Computed values

We ran DFT (LDA) on the Co-Cu-Al compound CoCuAl₂ [No. 123] and found that its N(E) within ~0.2 eV of EF is 0.528 states/eV per atom, its avg. Fermi velocity vF is 4.275 10⁵ m/s and its largest on-site spin moment is 0.000 μB.

When SnSi7 [Cm] (+4.5% uniaxial strain along [100]) is calculated with PET-OMAD-S (machine-learned potential), the volume is 22.0 Å³/atom.

We ran DFT (r2SCAN) on BaSnF6 [R-3] (+1.5% biaxial strain in the (0001) plane, other dimensions held) and found that its strain energy per atom is 1.026 meV atom⁻¹ and its mean in-plane stress σ∥ (positive = tensile) is 1.440 GPa.

We ran PBE+D3(BJ) on HfAsI [No. 156] (ε_biax = +2% in the (0001) plane) (remark: without LO-TO splitting) and found that its highest optical phonon frequency at Γ is 205 cm⁻¹.

When Cu2CdSnO4 [P4mm] is calculated with vdW-DF-C09, the N(E) within ~0.2 eV of EF is 0.335 states/eV per atom and the largest on-site spin moment is 0.001 μB.

We ran DFT-PBE on the tantalum tungsten silicide Ta₂WSi₆ [No. 21] and found that its calculated band gap is 0.00 eV.

We ran rVV10 on Ti3MoSe8 [P-6m2] (on the lattice of W3MoSe8) and found that its nearest-neighbor distance averaged over all atoms is 2.561 angstrom and its mean Ti-site bond distance (CN = 6) is 2.559 angstrom.

We ran DFT (LDA) on YNbO4 [P21/c] (remark: doubtful) and found that its conduction-band effective mass is 0.62 m₀.

When bcc iron [No. 229] (+2.4% strain along [001], no Poisson relaxation) is calculated with DFT (LDA), the N(E) within ~0.2 eV of EF is 0.986 states/eV per atom, the avg. Fermi velocity vF is 4.000 10⁵ m/s, the spin polarisation in the vicinity of the Fermi level is 44.85 % and the largest on-site spin moment is 2.150 μB. In the lab, unstrained Fe (α, Im-3m) shows an ordered moment of 2.175 μB (for Fe, 300 K, spin moment).

When AlB2-type titanium diboride is calculated with DFT (r2SCAN), the single-crystal elastic constant C33 is 468.4 GPa, the single-crystal elastic constant C44 is 263.6 GPa, the νH is 0.119, the polycrystalline P-wave velocity is 11.71 km/s, the polycrystalline transverse sound velocity is 7.698 km/s and the Debye temperature from elastic constants is 1228 K. In experiments on it, the C33 is 440 GPa (hexagonal, single crystal, 298 K), the C44 is 260 GPa (single crystal, dynamic resonance), the Poisson's ratio is 0.11 (AlB2 type), the longitudinal speed of sound is 10930 m/s (ceramic, about 1% porous, ultrasonic), the transverse speed of sound is 7.32 km/s (ceramic, density 4.48 g/cm3) and the Debye temperature is 807 K (calorimetric, low-temperature heat capacity).

We ran DFT-PBE on the cesium thallium gallium fluoride Cs₂TlGaF₆ [No. 225] and found that its D_calc is 5.315 g/cc, its nearest-neighbor distance averaged over all atoms is 2.306 angstrom, its lattice constant a is 9.349 angstrom and its mean Tl-site bond distance (CN = 6) is 2.720 angstrom. When it is measured, a = 9.182 Å (cubic elpasolite).

When B8 barium oxide is calculated with DFT-PBE, the lattice constant a is 3.812 angstrom, the c-axis length is 6.641 angstrom, the D_calc is 6.094 g/cc, the nearest-neighbor distance averaged over all atoms is 2.757 angstrom, the shortest bond length from Ba to its first coordination sphere is 2.757 angstrom and the longest Ba–neighbour distance in the first coordination sphere is 2.757 angstrom. Measurements on BaO (Fm-3m) find a density of 5.992 g/cm³.

We ran DFT-PBEsol on the Fe-Pt-Pd compound Fe₂PtPd [No. 25] (ferromagnetically ordered) and found that its volume is 13.3 Å³/atom.

When CdMg3S3Te [P3m1] (+2% biaxial strain in the (0001) plane) is calculated with DFT-PBEsol, the orientationally averaged effective hole mass (harmonic average) is 0.478 m₀, the strain energy per atom is 4.825 meV atom⁻¹ and the mean in-plane stress σ∥ (positive = tensile) is 1.529 GPa.

We ran DFT-PBE on the Ag-Cu-Sn compound AgCu₅Sn₂ [No. 6] (remark: doubtful: it includes the strain energy of another functional's geometry) and found that its ΔEf is 0.08 eV/atom.

When the bismuth manganese oxide Bi₂Mn₄O₉ [No. 55] is calculated with DFT (r2SCAN), the calculated E_CBM − E_VBM over the mesh k-points only (may exceed the true Eg, taken as 0 if below 0.1 eV) is 0.00 eV.